| formula | system | functional | remark | lowest principal static permittivity | middle principal static permittivity | highest principal static permittivity |
|---|---|---|---|---|---|---|
| TiO2:Al,F (rutile, 1 Al_Ti + 1 F_O in 8 f.u.) | lowest arrangement found, (101) film clamped to the lattice of MoO2, space group P1, the ideal rutile cell's axes, single domain at 0 K and fixed strain | r2SCAN+rVV10 with PBEsol's Born charges and ε∞ | this method missed its lab check; functionals disagree on how polar it is; for one orientation of the dopants; the cell is polar, so this may be a frozen ferroelectric's response; undoped rutile TiO2 comes out much too soft | 76.9 | 175 | 213 |
| PbTiO3 with the perovskite structure | (001) film at 0% biaxial strain, space group Amm2, pseudocubic axes a ≤ b, single domain at 0 K and fixed strain | r2SCAN+rVV10 with PBEsol's Born charges and ε∞ | this method missed its lab check; functionals disagree over twofold along one direction; the cell is polar, so this may be a frozen ferroelectric's response | 34.7 | 398 | 570 |
| rutile TiO2 with 2 Ti replaced by Al and 1 oxygen vacancy in a supercell of 16 formula units | lowest arrangement found, (110) film clamped to the lattice of SnO2, space group P1, the ideal rutile cell's axes a ≤ b, single domain at 0 K and fixed strain | r2SCAN+rVV10 with PBEsol's Born charges and ε∞ | this method missed its lab check; the rutile cell can't hold a distortion that may lower it; for one orientation of the dopants; the cell is polar, so this may be a frozen ferroelectric's response; undoped rutile TiO2 comes out much too soft | 37.0 | 70.0 | 109 |
| anatase TiO2 with 1 Sr for Ti and 2 Ta for Ti in 16 formula units | lowest arrangement found, stress-free, space group C2, the ideal anatase cell's axes a ≤ b, single domain at 0 K and fixed strain | DFT-PBEsol | the same calculation in r2SCAN+rVV10 missed its lab check | 27.2 | 50.9 | 54.6 |